With DFT-HSE06, we obtain for Ni2TaAl3 (Cmmm) an enthalpy of formation of -0.40 eV/atom.